Simulation summary

[PBEsol (partly with r2SCAN force constants) + T-matrix and Boltzmann transport] cubic boron monoarsenide [F-43m], sodium interstitial, defects of charge +1 at 1 × 10²⁰ cm⁻³, no scattering by free electrons or holes (remark: the same calculation in r2SCAN missed its lab check on dopants that give free carriers): lattice thermal conductivity at 300 K (with only the defect's force-constant change, as if it had no mass) = 182 W/(m K)
[PBEsol (partly with r2SCAN force constants) + T-matrix and Boltzmann transport] sapphire (aluminium oxide), silicon substituting for aluminum, direction-averaged, q = -1, n_def = 1e20 cm⁻³, carrier-phonon scattering not included (remark: the same calculation in r2SCAN missed its lab check on dopants that give free carriers; rough, as a distortion around the defect is nearly unstable): lattice thermal conductivity at 300 K (with only the defect's mass change) = 36.5 W/(m K)
[HSE06 (partly with r2SCAN force constants) + T-matrix and Boltzmann transport] ZnO (zinc monoxide), phosphorus substituting for oxygen, direction-averaged, q = -1, n_def = 1e20 cm⁻³, carrier-phonon scattering not included (remark: the same calculation in r2SCAN missed its lab check on dopants that give free carriers; the change in the bonds probably reaches beyond the atoms calculated): lattice thermal conductivity at 300 K (with only the defect's mass change) = 53.6 W/(m K)
[PBEsol (partly with r2SCAN force constants) + T-matrix and Boltzmann transport] 3C-carborundum [F-43m], iron substituting for carbon, net charge +2, 2 unpaired e⁻, Fe relaxes off-site to a V-Fe_i-like complex, 1E20 defects/cc, no scattering by free electrons or holes (remark: the same calculation in r2SCAN missed its lab check on dopants that give free carriers; the defect's scattering is probably a little low; leaves out scattering by the defect's spin or reorientation; may not be converged in the phonon mesh; from a small supercell, whose images affect the defect strongly; rough, as it relaxed to another structure than r2SCAN's; that move may be an artifact of one k-point; rough, as its distortion may be an artifact of one k-point; sensitive to a small gap between the defect's levels): lattice thermal conductivity at 300 K (with only the defect's force-constant change) = 167 W/(m K)
[PBEsol (partly with r2SCAN force constants) + T-matrix and Boltzmann transport] Si (elemental silicon), manganese substitutional, charge q = 0, 2S = 3, n_def = 1×10²⁰ cm⁻³ (remark: the same calculation in r2SCAN missed its lab check; leaves out scattering by the defect's spin or reorientation; rough, as its electronic state depends on the k-points; rough, as an atom is too loosely held to be harmonic): lattice thermal conductivity at 300 K (with only the defect's mass change) = 104 W/(m K), lattice thermal conductivity at 300 K (with only the defect's force-constant change) = 29.3 W/(m K)
[r2SCAN + T-matrix and Boltzmann transport] ZnInGaO4 [R3m], Mg on In's site, ordered model, charge -1, no free-carrier scattering, averaged over directions (remark: this method missed its lab check on dopants that give free carriers; the defect's scattering is probably a little low; the real, disordered material conducts heat much less well): lattice thermal conductivity at 300 K (1e17 defects/cm³) = 24.8 W/(m K), lattice thermal conductivity at 300 K (1e18 defects/cm³) = 24.7 W/(m K), lattice thermal conductivity at 300 K (1e19 defects/cm³) = 24.5 W/(m K), lattice thermal conductivity at 300 K (1e20 defects/cm³) = 22.8 W/(m K), lattice thermal conductivity at 300 K (1e21 defects/cm³) = 15.8 W/(m K)
[HSE06 (partly with r2SCAN force constants) + T-matrix and Boltzmann transport] AlSb (aluminium antimonide), silicon substituting for aluminum, +1 charge state, excluding phonon scattering by free carriers (remark: the same calculation in r2SCAN missed its lab check on dopants that give free carriers; the defect's scattering is probably a little low): lattice thermal conductivity at 300 K (1e17 defects/cm³) = 68.6 W/(m K), lattice thermal conductivity at 300 K (1e18 defects/cm³) = 68.3 W/(m K), lattice thermal conductivity at 300 K (1e19 defects/cm³) = 65.6 W/(m K), lattice thermal conductivity at 300 K (1e20 defects/cm³) = 51.0 W/(m K), lattice thermal conductivity at 300 K (1e21 defects/cm³) = 27.2 W/(m K)
[r2SCAN + T-matrix and Boltzmann transport] AlN (aluminium nitride), cadmium substituting for aluminum, direction-averaged, q = -1, n_def = 1e20 cm⁻³, carrier-phonon scattering not included (remark: this method missed its lab check on dopants that give free carriers; the defect's scattering is probably a little low): lattice thermal conductivity at 300 K (free paths limited by boundaries to 20 nm) = 29.0 W/(m K), lattice thermal conductivity at 300 K (free paths limited by boundaries to 100 nm) = 60.1 W/(m K), lattice thermal conductivity at 300 K (free paths limited by boundaries to 1000 nm) = 91.2 W/(m K)
[HSE06 (partly with r2SCAN force constants) + T-matrix and Boltzmann transport] InP (indium monophosphide), fluorine substituting for phosphorus, neutral, off-site F, vacancy–interstitial-like, defect concentration 1×10²⁰ cm⁻³ (remark: the same calculation in r2SCAN missed its lab check; rough, as an atom is too loosely held to be harmonic): lattice thermal conductivity at 300 K (with only the defect's mass change) = 70.0 W/(m K), lattice thermal conductivity at 300 K (with only the defect's force-constant change) = 16.7 W/(m K)
[r2SCAN + T-matrix and Boltzmann transport] MgO (magnesium monoxide), phosphorus substituting for oxygen, defects of charge -1 at 1 × 10²⁰ cm⁻³, no scattering by free electrons or holes (remark: this method missed its lab check on dopants that give free carriers; the defect's scattering is probably a little low): lattice thermal conductivity at 300 K (free paths limited by boundaries to 20 nm) = 14.9 W/(m K), lattice thermal conductivity at 300 K (free paths limited by boundaries to 100 nm) = 22.5 W/(m K), lattice thermal conductivity at 300 K (free paths limited by boundaries to 1000 nm) = 30.4 W/(m K)
[HSE06 (partly with r2SCAN force constants) + T-matrix and Boltzmann transport] GaAs (gallium monoarsenide), phosphorus substituting for gallium, defects of charge +2 at 1 × 10²⁰ cm⁻³, no scattering by free electrons or holes (remark: the same calculation in r2SCAN missed its lab check on dopants that give free carriers; the defect's scattering is probably a little low): lattice thermal conductivity at 300 K (free paths limited by boundaries to 20 nm) = 5.95 W/(m K), lattice thermal conductivity at 300 K (free paths limited by boundaries to 100 nm) = 12.6 W/(m K), lattice thermal conductivity at 300 K (free paths limited by boundaries to 1000 nm) = 24.0 W/(m K)
[r2SCAN + T-matrix and Boltzmann transport] cubic C (carbon) [Fd-3m], sulfur substitutional, defects of charge +2 at 1 × 10²⁰ cm⁻³, no scattering by free electrons or holes (remark: this method missed its lab check on dopants that give free carriers): lattice thermal conductivity at 300 K (with only the defect's mass change) = 944 W/(m K), lattice thermal conductivity at 300 K (with only the defect's force-constant change) = 1610 W/(m K)
[PBEsol (partly with r2SCAN force constants) + T-matrix and Boltzmann transport] AlAs (aluminium arsenide), oxygen substituting for arsenic, charge state +1, off-center O, free-carrier scattering neglected (remark: the same calculation in r2SCAN missed its lab check on dopants that give free carriers; the defect's scattering is probably a little low): lattice thermal conductivity at 300 K (1e17 defects/cm³) = 70.3 W/(m K), lattice thermal conductivity at 300 K (1e18 defects/cm³) = 68.5 W/(m K), lattice thermal conductivity at 300 K (1e19 defects/cm³) = 55.7 W/(m K), lattice thermal conductivity at 300 K (1e20 defects/cm³) = 26.4 W/(m K), lattice thermal conductivity at 300 K (1e21 defects/cm³) = 9.22 W/(m K)
[r2SCAN + T-matrix and Boltzmann transport] cubic aluminum monophosphide, antimony substituting for aluminum, charge state q = 0 (remark: this method missed its lab check): lattice thermal conductivity at 300 K (1e17 defects/cm³) = 105 W/(m K), lattice thermal conductivity at 300 K (1e18 defects/cm³) = 97.8 W/(m K), lattice thermal conductivity at 300 K (1e19 defects/cm³) = 72.1 W/(m K), lattice thermal conductivity at 300 K (1e20 defects/cm³) = 29.6 W/(m K), lattice thermal conductivity at 300 K (1e21 defects/cm³) = 7.51 W/(m K)
[r2SCAN + T-matrix and Boltzmann transport] zinc-blende Ge0.5Si0.5 [F-43m], rhenium substituting for germanium, ordered host, defect in charge state -1, excluding free-carrier scattering (remark: this method missed its lab check on dopants that give free carriers; the real, disordered material conducts heat much less well): lattice thermal conductivity at 300 K (1e17 defects/cm³) = 127 W/(m K), lattice thermal conductivity at 300 K (1e18 defects/cm³) = 123 W/(m K), lattice thermal conductivity at 300 K (1e19 defects/cm³) = 96.9 W/(m K), lattice thermal conductivity at 300 K (1e20 defects/cm³) = 48.1 W/(m K), lattice thermal conductivity at 300 K (1e21 defects/cm³) = 16.3 W/(m K)
[HSE06 (partly with r2SCAN force constants) + T-matrix and Boltzmann transport] beta-Ga2O3 [C2/m], Ni on Ga's site, octahedral Ga site, charge -1, 2 unpaired electrons, no free-carrier scattering, 1e20 defects/cm³, averaged over directions (remark: the same calculation in r2SCAN missed its lab check on dopants that give free carriers; the defect's scattering is probably a little low; leaves out scattering by the defect's spin or reorientation): lattice thermal conductivity at 300 K (free paths limited by boundaries to 20 nm) = 5.49 W/(m K), lattice thermal conductivity at 300 K (free paths limited by boundaries to 100 nm) = 8.80 W/(m K), lattice thermal conductivity at 300 K (free paths limited by boundaries to 1000 nm) = 13.2 W/(m K)
[r2SCAN + T-matrix and Boltzmann transport] GaN (gallium mononitride), silver substituting for gallium, direction-averaged, q = -2, n_def = 1e20 cm⁻³, carrier-phonon scattering not included (remark: this method missed its lab check on dopants that give free carriers; the defect's scattering is probably a little low): lattice thermal conductivity at 300 K (free paths limited by boundaries to 20 nm) = 15.4 W/(m K), lattice thermal conductivity at 300 K (free paths limited by boundaries to 100 nm) = 31.9 W/(m K), lattice thermal conductivity at 300 K (free paths limited by boundaries to 1000 nm) = 53.2 W/(m K)
[r2SCAN + T-matrix and Boltzmann transport] cubic boron nitride, carbon substituting for boron, 1 × 10²⁰ cm⁻³ neutral defects, each with 1 unpaired spin (remark: this method missed its lab check; leaves out scattering by the defect's spin or reorientation): lattice thermal conductivity at 300 K (free paths limited by boundaries to 20 nm) = 60.9 W/(m K), lattice thermal conductivity at 300 K (free paths limited by boundaries to 100 nm) = 168 W/(m K), lattice thermal conductivity at 300 K (free paths limited by boundaries to 1000 nm) = 364 W/(m K)